[r2SCAN+rVV10] bare W(110), reaction Mo(cht)(CO)3 → C10H7MoO3* + H* (by C-H scission; Mo(cht)(CO)3 = tricarbonyl(cycloheptatriene)molybdenum) at a full inhibitor layer of trimethoxy(propyl)silane (bound by Si(nPr)(OMe)3 → SiC5H13O2* + CH2O* + ½ H2; 2.0 per nm²), 1.48 nm² cell (remark: an unconfirmed saddle; the inhibitors move aside, over an unknown barrier): Bader net atomic charge of the reacting W at the saddle point = 0.27 e, Bader net atomic charge of the reacting C at the saddle point = -0.16 e, Bader net atomic charge of the reacting H at the saddle point = -0.20 e
[HSE06 ΔSCF on r2SCAN+rVV10 geometries] hydroxylated (0001) surface of wurtzite ZnO with 5.6 bridging OH groups per nm², Cl atom (in Cl3Hf; bonded to Hf) of the adsorbed product of the step O-H* + HfCl4 → O-HfCl3* + HCl, coverage 0.92 per nm² (remark: its lab check passed, but had no case like this; the slab has an unscreened polarization field; the slab's own field lowers the top's lines by roughly 0.2 eV against the substrate's; the product may have lower forms): Cl 2p3/2 core-level binding energy (CLBE, from the surface's pre-adsorption vacuum level, aligned to one measured peak) = 201.82 eV
[transition-state theory on ωB97M-V//PBE0-D3(BJ)] gas-phase reaction Hf(NHMe)4 → HfH(NHMe)3 + HN=CH2 (remark: not checked against measurements; the saddle lies below the separated products): log10 of the high-pressure-limit rate constant in s⁻¹ at 200 °C = -6.6, log10 of the high-pressure-limit rate constant in s⁻¹ at 300 °C = -3.2, log10 of the high-pressure-limit rate constant in s⁻¹ at 400 °C = -0.9
[r²SCAN] Ga-Zn-O in the amorphous phase (Ga:Zn at. ratio 1:1), metal with the most spin at interstitial H (charge 0; with a neutral H atom or a hole on O) (remark: a learned potential made the glass; the isotropic part lacks core polarization; such forms are almost never the stable ones; some sites aren't minima in HSE06; some sites ionize in HSE06): isotropic ⁶⁷Zn hyperfine coupling (mean over 8 sites where that is Zn) = -24.0 MHz, isotropic ⁶⁷Zn hyperfine coupling (lowest of 8 sites where that is Zn) = -51.0 MHz, isotropic ⁶⁷Zn hyperfine coupling (highest of 8 sites where that is Zn) = 31.0 MHz, scatter (1σ) of the isotropic ⁶⁷Zn hyperfine coupling (over 8 sites where that is Zn) = 27 MHz
[rev-vdW-DF2] AlH2(EtCp) adsorbed on Al-terminated RuAl(100): zero-point energy change on adsorption (ΔZPE) = 0.06 eV, Bader charge on the adsorbate (net) = -0.47 e, work function change upon adsorption at one adsorbate per 1.07 nm² = -0.03 eV, highest adsorbate normal-mode frequency (harmonic approximation) = 3120 cm⁻¹
[r2SCAN+rVV10] charge-compensated Y-doped tetragonal HfO2 (P42/nmc) with Y on 6.25% of cation sites and vacancies on 1.56% of O sites, clamped to the polar phase's (111) plane at 0% biaxial strain, in its own lowest orientation, one quasi-random Hf30Y2O63 cell (remark: the tetragonal cell is distorted, and is tetragonal only on average): effective CN of Y = 7.6, average bond length of Y = 2.313 Å, effective CN of Hf = 6.6, average bond length of Hf = 2.132 Å, effective CN of O = 3.3, average bond length of O = 2.140 Å
[HSE06] Cu2O in Pn-3m, interstitial Li, with the pure elements as reservoirs (remark: a lower state may be missing; not checked against measurements): formation energy with the Fermi level at midgap = 0.08 eV, q minimizing the formation energy E_f(q) at E_F = E_g/2 above the VBM = 1 e, defect formation energy at the valence band maximum (q = +1) = -0.94 eV, defect formation energy at the valence band maximum (q = 0) = 0.72 eV
[HSE06 on r2SCAN+rVV10 geometries] Sn-substituted Pca2₁ Hf0.5Zr0.5O2, 18.8% of cation sites, stress-free, one quasi-random Hf13Zr13Sn6O64 cell, uniform polarization reversal through the tetragonal structure: calculated band-gap energy (at the transition state) = 5.40 eV
[LAK ΔSCF on r2SCAN geometries] low-density amorphous InGaZnO4 (5.53 g/cm³), O atom (neighbours Ga at 1.86 Å (which has 4 O), Zn at 1.94 Å (4 O), In at 2.32 Å (6 O), In at 2.40 Å (6 O)), defect-free, quenched sample 4 (remark: not checked against measurements; a learned potential made the glass): ΔBE(O 1s) relative to the O mean in the defect-free film = -0.01 eV
[r2SCAN on r2SCAN+rVV10 geometries] pristine Al(111), O atom (bonded to 3 Al of the surface) of adsorbed atomic O, coverage 0.91 per nm²: initial-state Bader charge of O (no core hole) = -1.77 e, Bader charge on core-ionised O, counting the hole's positive charge = -1.08 e, extra electrons in the adsorbate's Bader volumes with the core hole relative to the ground state (overestimate of charge transfer) = 0.31
[harmonic transition-state theory on r2SCAN+rVV10//rev-vdW-DF2] cleavage of hydrogen from surface-bound C2H2, with CHC and H both staying adsorbed, on tetragonal MoSi2(112) terminated by silicon (remark: the same calculation in rev-vdW-DF2 missed its lab check on barriers): log10 of the forward rate constant in s⁻¹ at 200 °C = 3.4, log10 of the forward rate constant in s⁻¹ at 300 °C = 5.2, log10 of the forward rate constant in s⁻¹ at 400 °C = 6.4, common logarithm of the rate constant of the back reaction in s⁻¹ per site, at 300 °C and unit coverages = 2.3, base-10 logarithm of the reactive sticking coefficient at 300 °C = 0.0
[r2SCAN ΔSCF on r2SCAN+rVV10 geometries] hydroxylated α-Al2O3(0001), with 15.3 bridging OH per nm², Mo atom (in Cl4Mo; bonded to 4 Cl, and to O of the surface) of the adsorbed product of the step O-H* + MoCl5 → O-MoCl4* + HCl, coverage 0.73 per nm² (remark: not checked against measurements; the product may have lower forms; about the mean of a spin-split line; functionals disagree widely; less sure for a transition metal in a compound): initial-state part of the Mo 3d5/2 shift (relative to Mo bonded to 6 C in gaseous hexacarbonylmolybdenum) = 1.87 eV
[scalar-relativistic MP2] single gas-phase pair of neutral O and Tc atoms, lowest electronic state found, spin-unrestricted (remark: unlike r2SCAN's): twice the total spin projection (2S_z) at 1.5 Å = 1
[PBEsol on r2SCAN+rVV10 geometries] BaTiO3 perovskite containing 1 barium vacancy and 1 oxygen vacancy per 8 formula units, lowest arrangement found, stress-free, space group Cm, pseudocubic axes a ≤ b ≤ c (remark: this method missed its lab check): ion-clamped dielectric constant in the a direction = 5.94, ε_∞ along b = 5.94, clamped-ion dielectric constant in the c direction = 5.26
[rev-vdW-DF2] the reaction Ti(CH3)2Cl2* → Ti(CH3)Cl2* + CH3* on Al-terminated Al3Ti(110) (remark: this method missed its lab check; the saddle has no imaginary mode on a rigid slab): forward activation barrier from the adsorbed reactant = 0.57 eV
[r²SCAN] interstitial B at the coincidence interface of NiAl(110) with Ta-terminated WC-type TaN(0001), most stable site, one solute atom per 1.51 nm², matched at 13:20 surface cells, rotated by 16.1°, TaN strained by 1.5% and -0.6% (remark: an idealized interface, with no sites tried inside the TaN): r_min(B–Ni) measured from the solute = 1.92 Å, r_min(B–Al) measured from the solute = 2.19 Å, r_min(B–Ta) measured from the solute = 2.24 Å, net Bader charge of the B solute = -1.74 e, V_Vor(B solute) = 9.3 Å^3
[LDA on r2SCAN+rVV10 geometries] Y substituting for Hf paired with an O vacancy at the 180° domain wall on (010) in polar orthorhombic (Pca2₁) HfO2, with the tetragonal pattern reversed and the polar layers in register, which is locally Pbca, charge +1, defect at (0, 0, 0) and (0.25, -0.25, -0.25) of the non-polar parent's cell, 3-fold O site, one defect per 53 Å² of wall, wall moving with oxygen staying in its cation tetrahedron (remark: not checked against measurements; uncorrected for its images' field, which can attract the wall): ΔE‡ of the domain-wall step through the defect, easier direction = 0.428 eV, energy barrier for the DW to step through the point defect, hard direction of motion = 0.677 eV, overall energy barrier for the domain wall to pass the defect, easier direction = 2.088 eV, overall migration barrier of the domain wall past the defect in the harder direction = 2.184 eV
[optB88-vdW on rev-vdW-DF2 geometries] low-cristobalite SiO2(101) with single (non-geminal) silanols at an areal density of 4.9 nm⁻², ordered monolayer of the silanetriol C4H12O3Si (O-H* + R-Si(OH)3 → O-Si(OH)2R* + H2O, R = butyl), 2.45 molecules per nm², 1 per cell (remark: not checked against measurements; the silanes aren't cross-linked): energy of reaction per attached molecule starting from the unfunctionalised substrate and the gas (negative if downhill) = -1.30 eV
[r2SCAN+rVV10] SiH3(NMe2) adsorbed on Ge(100)-(2×1), with one OH and one H on each dimer, and every OH on the same side of the row, coverage 0.78 per nm², intact (remark: not checked against measurements; at best metastable, as a reacted form is lower in r2SCAN+rVV10): adsorbate binding energy E_b (more negative = stronger binding) = -0.65 eV
[HSE06] a Ga dangling bond (backed by three N) with added O near the interface of SiO2 on the polar faces of GaN, 0.6 Å into the GaN from interface 1, the Ga face, (0001), of GaN against SiO2 (remark: one site in one model; the passivant also bonds to other atoms): total spin moment in charge state 0 = 1 μ_B, d(O–Ga), shortest bond of the O atom, q = 0 = 1.96 Å, intrinsic atomic orbital charge, O atom, q = 0 = -0.52 e, largest atomic Hirshfeld spin population, on O, charge state 0 = 0.66 μ_B
[rev-vdW-DF2] Al(C2H5)2I* on Al/Sc-terminated Al3Sc(111) (remark: an adsorbate has partly split; some starts fell apart, so it may be short-lived): minimum Al-Al bond length between adsorbate and surface = 2.62 Å, shortest Al–Sc bond length between adsorbate and surface = 2.95 Å, shortest C–Sc bond length between adsorbate and surface = 2.82 Å, shortest H–Sc bond length between adsorbate and surface = 2.26 Å, shortest I–Sc bond length between adsorbate and surface = 3.01 Å, shortest I–Al bond length between adsorbate and surface = 3.04 Å
[r²SCAN] monoclinic hafnium oxide, oxygen self-interstitial paired with a silicon dopant on a hafnium site, charge 0, at a 4-fold site of O, C1 symmetry, local vibrational mode: the highest of 2, mainly a stretch of O-O (remark: its lab check passed, but had no case like this): harmonic vibrational frequency = 981 cm⁻¹, ω_harm (¹⁶O→¹⁸O at defect O) = 956 cm⁻¹, harmonic wavenumber after ¹⁶O → ¹⁸O isotope substitution at an O site 1.44 Å from the defect O atom = 952 cm⁻¹
[r2SCAN+rVV10//rev-vdW-DF2] reaction H2* + I* → HI* + H* on Si-terminated TiSi(210) (axes b < c < a) (remark: not checked against measurements): surface reaction energy ΔE, each adsorbate in its own cell = 1.05 eV
[r2SCAN+rVV10] HBr-covered MgO(100) (8.5 HBr/nm², initially bare), 1.41 nm² cell (remark: a rebuilt layer, which a real surface needn't reach; from a provisional projection): average ICOHP(Br–Mg) (added Br bound to 2 Mg, one or more of which sit over 0.6 Å above it) = -1.31 eV, average ICOBI(Br–Mg) (added Br bound to 2 Mg, one or more of which sit over 0.6 Å above it) = 0.19